First-principles data

crystal	system	theory	remark	result
clean Pt(111) surface	reaction Ru(acac)3 → Ru(acac)2* + acac* (Ru(acac)3 = tris(acetylacetonato)ruthenium), 1.67 nm² cell, gas at 10 Pa	transition-state theory on optB88-vdW//r²SCAN+rVV10	r2SCAN+rVV10 missed its lab check on sticking probabilities; a higher saddle may lie on the way; a structure isn't fully relaxed; its electronic state is in doubt; the saddle may be that of another motion	log10(k_−1/s⁻¹) for the reverse step at 250 °C 5.1
monoclinic HfO$_{2}$(001) after amination to coverages of 3.8 nm⁻² bridging NH$_{2}$ and 3.8 nm⁻² bridging OH	reaction MoO2Cl2 → MoO2Cl* + Cl*, 1.06 nm² cell	r²SCAN+rVV10	this method missed its lab check on barriers; a lower path may exist; the slab has a lower form	energy barrier with respect to the adsorbed state 0.77 eV; transition-state energy relative to the separated reactants -1.15 eV
hydroxylated w-ZnO(0001) with 5.6 bridging OH nm⁻²	reaction MoO2Cl2 → MoO2Cl* + Cl* at a full inhibitor layer of aniline (bound by aniline + OH* → C6H6N* + H2O; 4.9 per nm²), less one molecule per cell,, 1.44 nm² cell	optB88-vdW//r²SCAN+rVV10	not checked against measurements; the polar slab has an unscreened field; the top may be a constrained point on the way into the layer; the top of the way in, as none of the reaction's own was located	transition-state energy relative to the separated reactants 0.01 eV; shift of the transition-state energy by the inhibitor, inhibited less uninhibited surface, each at its best site 3.15 eV
fully OH-covered 4H-SiC(0001) with one OH on each top Si site	reaction O-H* + HfCp(NMe2)3 → O-Hf(C5H5)(NMe2)2* + HNMe2 (HfCp(NMe2)3 = (cyclopentadienyl)tris(dimethylamido)hafnium), 0.98 nm² cell	rev-vdW-DF2//r²SCAN+rVV10	r2SCAN+rVV10 missed its lab check on barriers; a higher saddle may lie on the way; on the hexagonally stacked one of this polytype's two terraces	energy barrier with respect to the adsorbed state 0.22 eV; transition-state energy relative to the separated reactants -0.43 eV
bare TiN(100)	ZrCl4 adsorbed on a full inhibitor layer of aniline (bound by aniline → C6H6N* + ½ H2; 4.5 per nm²), less one molecule per cell,, 1.78 nm² cell, gas at 10 Pa	transition-state theory on optB88-vdW//r²SCAN+rVV10	not checked against measurements; its electronic state is in doubt; with estimated vibrations	log10 of the equilibrium fractional coverage by the intact molecule at 250 °C, ignoring reactions -0.8
Si0.5Ge0.5(100), with OH on each dimer's Si and H on its Ge, on alternate sides of the row	reaction Ge-H* + Ru(tmm)(CO)3 → Ge-Ru(CO)3(tmm·H)* (Ru(tmm)(CO)3 = tricarbonyl(trimethylenemethane)ruthenium) at a full inhibitor layer of (dimethylamino)trimethylsilane (bound by SiMe3(NMe2) + H* → SiC3H9* + C2H7N; 3.3 per nm²), less one molecule per cell,, 1.22 nm² cell, gas at 10 Pa	transition-state theory on rev-vdW-DF2//r²SCAN+rVV10	not checked against measurements; from a constrained structure, not a true saddle; one random arrangement of the alloy; with estimated vibrations	log10 k$_{fwd}$ (k$_{fwd}$ in s⁻¹, adsorbed reactant) at 250 °C -0.9
clean W(110) surface	reaction Hf(NMe2)4 → C8H23HfN4* + H* (by C-H scission; Hf(NMe2)4 = tetrakis(dimethylamido)hafnium) at a full inhibitor layer of dichlorodimethylsilane (bound by SiMe2Cl2 → SiC2H6* + 2 Cl*; 2.0 per nm²), less one molecule per cell,, 1.48 nm² cell	r²SCAN+rVV10	-	C–H distance of the forming or breaking bond in the activated complex 1.63 Å; H–W distance of the forming or breaking bond in the activated complex 1.90 Å; C–W distance of the forming or breaking bond in the activated complex 3.08 Å
methylated amorphous SiO2 (a model of SiOCH), with 2.8 Si-CH3 and 1.4 OH per nm²	reaction OH* + PhPO3H2 → C6H6O3P* + H2O (PhPO3H2 = phenylphosphonic acid), 1.45 nm² cell, gas at 10 Pa	transition-state theory on optB88-vdW//r²SCAN+rVV10	not checked against measurements; one patch of a glass that a learned potential made; the slab may have a lower form	E$_{A}$ (Arrhenius) for volatile product desorption at 250 °C 0.39 eV; log10 k in s⁻¹ for the product desorption step at 250 °C 11.4